crystal & symmetry & case & method & remark & result \\
\hline
Ga2O3 in the amorphous state & - & O atom (bonded to 3 Ga at 1.86 to 1.90 Å), sample 5, generated by quenching, no defect introduced & r2SCAN with semicore states & such values missed their lab check; a learned potential made the glass & ¹⁷O quadrupolar coupling constant C_Q 6.85 MHz \\
pristine palladium (111) substrate & - & surface Pd atom (bonded to 9 Pd, and to C of the adsorbate; level with the adsorbate-free surface's top heavy atom; Pd-Pd 2.67 to 2.89 Å, Pd-adsorbate C 2.07 Å) beside intact adsorbed Ru(EtCp)2, surface coverage 0.95 nm⁻² & PBEsol ΔSCF on r2SCAN+rVV10 geometries & its lab check passed, but had no case like this; partly dissociated, with a bond stretched by over 18% & Pd 3d5/2 core-level binding energy relative to EF (calibrated against one experimental peak) 335.69 eV; binding energy offset of the palladium 3d5/2 photoemission peak from the substrate's own peak 0.60 eV \\
Mo3Al & Pm-3n & magnesium diffusion by exchange with a vacancy, on the Mo sublattice, in a pair with one Mo vacancy & optB86b-vdW on r2SCAN geometries & not checked against measurements; an upper bound; activation energies built on it missed their lab check & Em along [010] 3.69 eV; Em (3D), upper bound 3.94 eV; energy of the highest solute–vacancy exchange transition state above the lowest-energy solute–vacancy pair 2.38 eV \\
perovskite BaTiO3 where K substitutes for 4 Ba and Ta substitutes for 4 Ti, per 8 formula units & - & one SQS supercell, zero stress, Cc symmetry, apc ≤ bpc ≤ cpc & GGA-PBEsol & not checked against measurements & lattice parameter a 3.985 Å; b-axis lattice constant 4.006 Å; lattice parameter c 4.006 Å; Vf.u. 63.96 Å³; mean angle subtended at a shared anion by adjacent octahedral cations 175.4 deg; largest absolute difference between a cell angle and 90° 0.1 deg \\
ZrO2 in the antipolar Pbca structure, dual-substituted on the cation sublattice with 3.12% Sc and 3.12% V & - & zero pressure, one Zr30ScVO64 SQS & r2SCAN+rVV10 & - & mean net Bader charge of Sc 2.14 e; mean net Bader charge of Zr 2.69 e; mean net Bader charge of V 2.34 e; mean net Bader charge of O -1.33 e \\
ZnSnO3 in the amorphous state & - & reaction Zn-O + NH3 → Zn-NH2 + H-O of one molecule with one Zn-O bond, one reaction site selected for a low transition state, bond length 2.01 Å, 4 O on the attacked Zn, 2 Sn and 1 Zn on the leaving O, angles to that bond at O of 98° and 132° & r2SCAN+rVV10 & this method missed its lab check on reaction energies; a learned potential made the glass; other bonds change too; the search is unsure in glasses with a metal; the energy may include a settling of the glass & ΔE_rxn (vs. free molecule + empty glass, negative = favourable) 0.53 eV \\
TiC & Fm-3m & interstitial sodium (Na_i) diffusion & RPBE on r2SCAN geometries & not checked against measurements & 3D migration barrier 3.31 eV; solution energy at the highest saddle point, relative to bulk Na 10.38 eV; true interstitial energy above the ground-state configuration on a host lattice site 2.74 eV; interstitial migration energy Em along a path that never takes a substitutional site 0.69 eV \\
wurtzite-type AlN with calcium substituted on 8.33% and hafnium on 8.33% of the cation sites & - & (0001) film, in-plane biaxial strain 0%, a single quasi-random Al40Ca4Hf4N48 configuration, best (lowest) unconstrained path found for reversing P in 48 f.u. & HSE06 on r2SCAN+rVV10 geometries & - & calculated band gap Eg (at the transition state) 3.94 eV \\
amorphous phase of In-Ga-Zn-O with 2:3:1 cation stoichiometry & - & O atom (neighbours Ga at 1.83 Å (which has 4 O), Ga at 1.87 Å (5 O), In at 2.06 Å (6 O)), pristine, quenched model 3, 1 eV broadening, energies calibrated against the measured ZnO peak & r2SCAN with half a core hole & not checked against measurements; a learned potential made the glass & X-ray absorption cross-section σ at O K-edge peak 1 of 4 1.03 Mb; absolute height of the 2nd of 4 peaks in the oxygen K-edge absorption spectrum 1.17 Mb; O K-edge XANES peak cross-section (peak 3 of 4) 0.97 Mb; σ_peak (O K-edge, peak 4 of 4) 0.46 Mb \\
gas-phase addition W((CH3)3CN)2(N(CH3)2)2 + H2 → WH((CH3)3CNH)((CH3)3CN)(N(CH3)2)2 & - & - & r2SCAN-D4//ωB97X-D3(BJ) & not checked against measurements & H(products) − H(reactants) at 298 K 23.9 kJ/mol \\
LiTaO3 & R3c & structure type LiNbO3, equal biaxial tensile strain parallel to (0001), stress-free along the normal & r²SCAN & the structure may change to another form before the highest stress; past the first instability in r2SCAN & εzz at εxx = εyy = 23% -7.6 %; εzz at εxx = εyy = 23.5% -8.0 %; εzz at εxx = εyy = 24% -8.7 % \\
gas-phase ion-pair formation e⁻ + Nb(SiMe3)Cl4 → Nb(SiMe3)Cl3⁺ + Cl⁻ + e⁻ & - & - & B2GP-PLYP-D3(BJ)//ωB97X-D3(BJ) & not checked against measurements; a ground state's spin is unsure & minimum energy thermochemically required for the reaction at 0 K 6.99 eV \\